Calculated properties

According to PBEsol, the NiFe (10-10) surface in R-3m, no. 166 (slab thickness = 4.3 Å) has a mean distance to the nearest neighbour of 2.371 Å, a distance between the film's outermost nuclei of 3.284 Å and a shortest distance between two atoms of 2.324 Å.
According to LDA, the ordered LiTa0.5Nb0.5N2 (010) surface in C2/m, no. 12 (slab thickness = 7.6 Å) has a mean distance to the nearest neighbour of 2.012 Å, a distance between the film's outermost nuclei of 6.064 Å and a shortest distance between two atoms of 1.935 Å.
According to PBEsol, the Au2In3Sn (11-20) surface in R3m, no. 160 (slab thickness = 7.0 Å) has a mean distance to the nearest neighbour of 2.803 Å, a distance between the film's outermost nuclei of 4.933 Å and a shortest distance between two atoms of 2.746 Å.
At the PBE+D3(BJ) level, an ultrathin sheet of ordered WS1.5Se0.5 in Cm, no. 8 (1L nanosheet) shows a mean distance to the nearest neighbour of 2.429 Å, a height between the outermost atoms of 3.311 Å, a lattice constant a of 3.189 Å and a lattice constant b of 5.517 Å.
At the PBE level, the (100) surface of YInN2 in P4/nmm (6.9 Å film) shows a mean distance to the nearest neighbour of 2.258 Å, a distance between the film's outermost nuclei of 5.025 Å and a shortest distance between two atoms of 2.251 Å.
According to LDA, a (010) slab of lutetium tantalate (LuTaO4) in Pc, no. 7 (slab thickness = 15.1 Å) has a mean distance to the nearest neighbour of 1.956 Å, a distance between the film's outermost nuclei of 14.61 Å and a shortest distance between two atoms of 1.832 Å.
At the PBEsol level, a (001)-oriented film of Cu3Al2 (~10 Å thick ({103} of the parent tetragonal lattice), outermost Al replaced by Sn) shows a mean distance to the nearest neighbour of 2.477 Å, a height between the outermost atoms of 9.576 Å and a distance from a replaced site to the nearest atom of the rest of the film of 2.552 Å.
According to r2SCAN, the L12 Au3Ag (111) surface in Pm-3m, no. 221 (slab thickness = 4.7 Å) has a mean distance to the nearest neighbour of 2.906 Å, a distance between the film's outermost nuclei of 2.452 Å and a shortest distance between two atoms of 2.904 Å.
At the PBE level, the CrMoN2 (10-10) surface in P63/mmc, no. 194 (slab thickness = 7.2 Å) (remark: doubtful) shows a mean distance to the nearest neighbour of 2.027 Å, a distance between the film's outermost nuclei of 6.233 Å and a shortest distance between two atoms of 1.953 Å.
According to PBE, the (10-10) surface of RuNi in R-3m (4.5 Å film) has a mean distance to the nearest neighbour of 2.469 Å, a distance between the film's outermost nuclei of 3.503 Å and a shortest distance between two atoms of 2.399 Å.
At the PBEsol level, a (10-10)-oriented film of tantalum nitride (TaN) (≈8 Å thick, Ta → Mo substitution at the outermost Ta sites) shows a mean distance to the nearest neighbour of 2.055 Å, a height between the outermost atoms of 5.450 Å and a distance from a replaced site to the nearest atom of the rest of the film of 2.031 Å.
According to PBE, the Sb2SeTe2 (010) surface in Cm, no. 8 (slab thickness = 8.4 Å) has a mean distance to the nearest neighbour of 2.732 Å, a distance between the film's outermost nuclei of 9.062 Å and a shortest distance between two atoms of 2.581 Å.
At the PBEsol level, a (001)-oriented film of tantalum disilicide (TaSi2) (≈8 Å thick, Si → Ge substitution at the outermost Si sites) shows a mean distance to the nearest neighbour of 2.654 Å, a height between the outermost atoms of 6.669 Å and a distance from a replaced site to the nearest atom of the rest of the film of 2.656 Å.
According to PBE, the LaCu2Sn2 (100) surface in P4/nmm, no. 129 (slab thickness = 9.0 Å) has a mean distance to the nearest neighbour of 2.731 Å, a distance between the film's outermost nuclei of 7.528 Å and a shortest distance between two atoms of 2.579 Å.
According to PBE, the eta-Hf3N2 (11-20) surface (slab thickness = 11.3 Å) has a mean distance to the nearest neighbour of 2.189 Å, a distance between the film's outermost nuclei of 9.616 Å and a shortest distance between two atoms of 2.051 Å.
At the PBEsol level, the (010) surface of RuCuBC in Amm2 (7.0 Å film) shows a mean distance to the nearest neighbour of 1.843 Å, a distance between the film's outermost nuclei of 5.421 Å and a shortest distance between two atoms of 1.494 Å.
At the r2SCAN level, a (010) slab of cesium peroxide (CsO) in Immm, no. 71 (slab thickness = 12.7 Å) shows a mean distance to the nearest neighbour of 2.206 Å, a distance between the film's outermost nuclei of 10.93 Å and a shortest distance between two atoms of 1.509 Å.
At the r2SCAN level, the (010) surface of In5P2AsSb2 in Cm (8.7 Å film) shows a mean distance to the nearest neighbour of 2.606 Å, a distance between the film's outermost nuclei of 7.619 Å and a shortest distance between two atoms of 2.522 Å.
At the PBEsol level, the Ti2NbN3 (001) surface in I4/mmm, no. 139 (slab thickness = 19.2 Å) shows a mean distance to the nearest neighbour of 2.082 Å, a distance between the film's outermost nuclei of 17.23 Å and a shortest distance between two atoms of 2.020 Å.
According to PBE, the FeB-type lanthanum monosilicide (010) surface (slab thickness = 10.0 Å) has a mean distance to the nearest neighbour of 2.783 Å, a distance between the film's outermost nuclei of 8.151 Å and a shortest distance between two atoms of 2.397 Å.
At the PBEsol level, the PdPtGe2 (100) surface in Pmn21, no. 31 (slab thickness = 3.6 Å) shows a mean distance to the nearest neighbour of 2.516 Å, a distance between the film's outermost nuclei of 2.775 Å and a shortest distance between two atoms of 2.516 Å.
According to PBE, the (110) surface of HfZrN2 in P4/mmm (9.1 Å film) has a mean distance to the nearest neighbour of 2.216 Å, a distance between the film's outermost nuclei of 7.013 Å and a shortest distance between two atoms of 2.135 Å.
According to LDA, the Cd2Hg3ZnTe6 (010) surface in Cm, no. 8 (slab thickness = 13.5 Å) has a mean distance to the nearest neighbour of 2.691 Å, a distance between the film's outermost nuclei of 11.82 Å and a shortest distance between two atoms of 2.580 Å.
According to PBEsol, the vanadium aluminum carbide MAX phase (10-10) surface in P63/mmc, no. 194 (slab thickness = 5.0 Å) has a mean distance to the nearest neighbour of 2.142 Å, a distance between the film's outermost nuclei of 6.222 Å and a shortest distance between two atoms of 1.977 Å.